DFT results

a single Au adatom on bare α-Al2O3(0001) by r2SCAN+rVV10 → distance to the nearest O atom (at its lowest site) 2.29 Å, height above the clean surface's outermost atom (at its lowest site) 2.10 Å, Bader charge (at its lowest site) -0.19 e, magnitude of its Hirshfeld spin moment (at its lowest site) 0.70 μB
TS2 of the aqueous Si(CH3)(NH2)2-NHSiH3 + HF + H3O⁺ reaction (Si–N cleavage, cluster model of SiCN), 3 further explicit waters, etchant at 1 mol/L, its parts already together, associative path; at this point: 2 H transfers by B3LYP-D4/C-PCM → Si-N distance (bond to the leaving group) 1.764 Å, magnitude of the imaginary frequency 622 cm-1
(2×1) phase of H-covered Ge(001), neutral C atom on Ge's site, surface supercell of 1.28 nm² by HSE06-D3(BJ)//r2SCAN+rVV10 (remark: r2SCAN+rVV10 missed its lab check) → segregation energy from the ninth atomic layer to the sixth atomic layer (negative if favourable) -0.03 eV
perovskite SrTiO3 with 1 Sr replaced by Na and 1 O by F in a supercell of 4 formula units, single-domain Cm phase, lowest-energy configuration sampled, clamped at its stress-free lattice, 0 K, pseudocubic axes ordered a ≤ b ≤ c by r2SCAN+rVV10 with PBEsol's Born charges and ε∞ (remark: this method missed its lab check; functionals disagree over twofold along one direction; the cell is polar, so this may be a frozen ferroelectric's response; omits the quantum motion that keeps real SrTiO3 non-polar) → lowest principal static permittivity 53.0, middle principal static permittivity 79.9, highest principal static permittivity 190
β-Si3N4(0001) functionalized with NH2 at 6.0/nm² and NH at 6.0/nm², gain peak (mostly the symmetric C-H stretch of CH3 bonded to Si) in the infrared difference spectrum (after less before, reacting groups only, field normal to the surface, 20 cm-1 line width) of the step N-H* + SiMe3Cl → N-SiMe3* + HCl, simulation cell of 1.5 nm² by r2SCAN+rVV10 (remark: not checked against measurements; the product may have lower forms) → infrared intensity gained (per cell, as that of one line of the same height) 3.7 km/mol
zinc-blende GaAs (space group F-43m), F on As's site, charge +2, F relaxed off the site, no free-carrier scattering, 1e20 defects/cm³, 300 K, relaxation-time approximation by HSE06 (partly with r2SCAN force constants) + T-matrix and Boltzmann transport (remark: the same calculation in r2SCAN missed its lab check on dopants that give free carriers; the defect's scattering is probably a little low) → phonon frequency (below which 50% of the heat is carried) 1.2 THz, phonon mean free path (below which 50% of the heat is carried) 190 nm
HF* → F* + H* on F-precovered Ir(211) (14.6 F atoms/nm²), A = 1.09 nm² by r2SCAN+rVV10//rev-vdW-DF2 (remark: the same calculation in rev-vdW-DF2 missed its lab check on clean surfaces' barriers; the layer has a lower arrangement that the search missed; the layer rearranges into a higher form than its reference, and a lower one may exist; only an estimate, as no saddle converged) → energy of the transition state relative to the gas-phase reactant 0.97 eV, energy of the transition state less that on the clean surface, both relative to the gas 1.04 eV
organosilicate glass (SiCOH) with one methyl group to three Si (modelled as Si30C10O55H30), one HF molecule, at one cell's bottleneck, centred 1.83 Å from the nearest atom of the undisturbed glass, closest contact F to H 2.10 Å by r2SCAN on r2SCAN+rVV10 geometries (remark: not checked against measurements; the glass is a bond-switching model; the gas only turns or shifts at the saddle; a lower path may be missing) → barrier to permeation (highest point of the easiest path through the glass, relative to the free gas) 0.01 eV, barrier to diffusion (highest point of the easiest path through the glass, relative to the lowest site) 0.41 eV
oxygen vacancy in an O-rich Mo(110)/a-SiO2/Mo(110) stack (1.8 additional O per nm²), 3.6 angstrom from the electrode's outer atomic plane at interface no. 2, inside non-crystalline SiO2, bonding partners 2 Si, 8.9×10¹³ per square centimetre by r2SCAN (remark: one site in one model) → number of Bader electrons that the electrode gains from the defect -0.06, shortest distance across the vacancy, Si-Si 2.52 Å
an extra Cu atom in amorphous Al2SiO5, mean over cells' lowest sites by HSE06 on r2SCAN geometries (remark: not checked against measurements; a learned potential made the glass) → transition level above valence band (+2/+1) 1.52 eV, transition level above valence band (+1/-1) 4.32 eV
the reaction SiHCl* → SiH* + Cl* on Ru/Si-terminated CsCl-type RuSi(110) by harmonic transition-state theory on rev-vdW-DF2 (remark: this method missed its lab check on barriers; the saddle has no imaginary mode on a rigid slab) → log10 of the forward rate constant in s⁻¹ (200 °C) 6.7, log10 of the forward rate constant in s⁻¹ (300 °C) 7.7, log10 of the forward rate constant in s⁻¹ (400 °C) 8.4, log10 of the backward rate constant in s⁻¹ (300 °C, per site at unit coverages) 12.1
monoclinic IGZO (space group P2/m), (Si_{Ga}–V_{Ga}) defect complex, Ga and Zn ordered in rows, charge -2, atom: O with 1 Ga at 1.80 Å and 2 Zn at 1.89 to 2.00 Å, 2.2 Å from the defect by r2SCAN ΔSCF (remark: such values missed their lab check) → core-level O 1s binding-energy shift (relative to the same site in the perfect crystal) -1.85 eV, core-level O 1s binding-energy shift (relative to the mean over O's sites in the perfect crystal) -1.58 eV, initial-state part of the O 1s shift (relative to the same site in the perfect crystal) -1.88 eV, final-state (screening) part of the O 1s shift (relative to the same site in the perfect crystal) 0.03 eV
amorphous In-Ga-Zn oxide (In:Ga:Zn = 1:1:4), Zn atom (bonded to 4 O at 1.94 to 2.11 Å), defect-free, quenched sample 4 by HSE06 on r2SCAN geometries (remark: such values missed their lab check; a learned potential made the glass) → quadrupole coupling C_Q of ⁶⁷Zn 20.1 MHz
gas-phase reaction SbEt3 + NH3 → SbEt2(NH2) + C2H6 by r2SCAN-D4//PBE0-D3(BJ) (remark: not checked against measurements) → reaction enthalpy at 298 K -19.2 kJ/mol
the reaction Ru(chd)(CO)2* → Ru(chd)(CO)* + CO* on Ru(10-15), chd: 1,3-cyclohexadiene by rev-vdW-DF2 → Ru-C distance in the transition state (breaking bond) 2.18 Å, magnitude of the transition state's imaginary frequency (rigid slab) 52 cm-1, net Bader charge on the adsorbate in the transition state -0.75 e, zero-point correction to the forward barrier -0.02 eV
C2H4 adsorbate on the aluminum-terminated (001) face of θ-CuAl2 by detailed balance with unit sticking on rev-vdW-DF2 (remark: this method missed its lab check on binding energies) → log10 of the desorption rate constant in s⁻¹ (200 °C) 4.5, log10 of the desorption rate constant in s⁻¹ (300 °C) 6.6, log10 of the desorption rate constant in s⁻¹ (400 °C) 8.1
the gas-phase reaction Ga(OtBu)3 + HF → GaF(OtBu)2 + tBuOH by ωB97M-V → magnitude of the transition state's imaginary frequency 243 cm-1, F-H distance in the transition state (breaking bond) 1.052 Å, Ga-O distance in the transition state (breaking bond) 1.865 Å, O-H distance in the transition state (forming bond) 1.371 Å, Ga-F distance in the transition state (forming bond) 2.125 Å
the gas-phase reaction Ga(NH2) → Ga + NH2 by ωB97M-V//PBE0-D3(BJ) (remark: not checked against measurements) → bond dissociation enthalpy at 298 K 358.9 kJ/mol, Gibbs energy of reaction at 298 K and 1 bar 326 kJ/mol, Gibbs energy of reaction at 500 K and 1 bar 303 kJ/mol, Gibbs energy of reaction at 700 K and 1 bar 279 kJ/mol
[WO4]2- + C4H6O6 = [WO2(C4H3O6)(OH)(H2O)]2- (aqueous), ligand, in any protonation state: L-tartrate by r2SCAN-D4/SMD//B3LYP-D4 with 12 explicit outer waters (remark: not checked against measurements, and ωB97M-V/SMD's mean absolute error on binding constants is 1.8 log units) → log10 of the equilibrium constant at 25 °C 6.9
gas-phase reaction AlH2(NHMe) → AlH + MeNH2 by ωB97M-V//PBE0-D3(BJ) (remark: not checked against measurements) → reaction enthalpy at 298 K 210.0 kJ/mol, Gibbs energy of reaction at 298 K and 1 bar 169 kJ/mol, Gibbs energy of reaction at 500 K and 1 bar 142 kJ/mol, Gibbs energy of reaction at 700 K and 1 bar 116 kJ/mol
vacuum-separated HfO2 (011) slab containing 8 cation planes and constructed from the non-centrosymmetric orthorhombic structure (space group Pca2_1), [001] polar axis, 1×2 in-plane cell, 3 F⁻ per 74 Å² cell added to the positive side, each paired with one F replacing O on the negative side by r2SCAN+rVV10 (remark: not checked against measurements; it may have no barrier to the lower form; only metastable) → mean bond length in cation layer 7 (counted from the polarization's positive face) 2.123 Å, mean bond length in cation layer 8 (counted from the polarization's positive face) 2.049 Å
Na + Sn system (two neutral atoms in free space), lowest-lying electronic state obtained by scalar-relativistic r2SCAN (remark: the basis may hold a barely bound electron too tightly) → highest occupied orbital energy (0.2 Å apart) -0.91 eV
the aqueous cleavage of the As-O bond of As(OH)2-OAs(OH)2 (a cluster model of the native oxide of a III-V compound of As) by acid hydrolysis with H3O⁺, 3 further explicit waters, etchant at 1 mol/L, associative path by LC-ωPBE-D3(BJ)/SMD//B3LYP-D4 (remark: this method missed its lab check; probably too high, as the hydronium must stay beside the bond) → Gibbs energy barrier at 25 °C (largest rise from the reactants or any minimum reached first) 68.2 kJ/mol, log10 of the Eyring rate per bond in s⁻¹ (25 °C, 1 mol/L of etchant) 0.8
CH2CH* → CH2* + CH* on Si-terminated C54-TiSi2(111) by harmonic transition-state theory on optB88-vdW//rev-vdW-DF2 (remark: the same calculation in rev-vdW-DF2 missed its lab check on barriers) → log10 of the forward rate constant in s⁻¹ (200 °C) 2.4, log10 of the forward rate constant in s⁻¹ (300 °C) 4.3, log10 of the forward rate constant in s⁻¹ (400 °C) 5.6, log10 of the backward rate constant in s⁻¹ (300 °C, per site at unit coverages) 5.7